First-principles data

HSE06 gives scheelite-type CaMoO4 (#88) (+4.5% shear deformation between [110] and [001]) an average electron effective mass of 2.38 m0.